When CH3 on O-precovered (13.4 O/nm²) Ru/Si-terminated CsCl-type RuSi(110) (surface cell area 0.97 nm²) is calculated with rev-vdW-DF2 (remark: the surface itself rearranges; the layer rearranges into a lower form than its reference; an adsorbed state may be short-lived; the layer has a lower arrangement that the search missed; may include a further rebuilding of the surface), the shortest interfacial C–Si bond, adsorbate C to surface Si is 1.86 Å and the internal C-H bond length of the adsorbate is 1.10 Å.
When CH3CHCH2 adsorbed on Si-terminated PtSi(011) (axes b < a < c) precovered with 15.8 Si per nm² (surface cell area 1.58 nm²) is calculated with rev-vdW-DF2 (remark: the surface itself rearranges; the search may have missed a lower arrangement of the layer), the shortest interfacial C–Si bond, adsorbate C to surface Si is 1.91 Å, the longest C-H bond length in the adsorbate is 1.11 Å and the longest C-C bond length in the adsorbate is 1.54 Å.
When CH2CHCHC bound to the Si-terminated (210) face of HfSi (unit cell with b < c < a) is calculated with rev-vdW-DF2, the shortest interfacial C–Si bond, adsorbate C to surface Si is 1.91 Å, the shortest interfacial C–Hf bond, adsorbate C to surface Hf is 2.21 Å, the longest C-C bond length in the adsorbate is 1.44 Å and the longest C-H bond length in the adsorbate is 1.10 Å.